## Cs3H2Br [P-3m1, no. 164]
DFT (PBEsol) results
average high-frequency dielectric constant: 3.006
long-wavelength refractive index n∞ averaged over polarisation directions: 1.734
linear birefringence (e-ray index minus o-ray index): 0.011

## RbLi2BiBr3Cl3 [P1, no. 1], (100) in-plane biaxial strain of -0.5%
r2SCAN+D3(BJ) results
average high-frequency dielectric constant: 2.939
long-wavelength refractive index n∞ averaged over polarisation directions: 1.714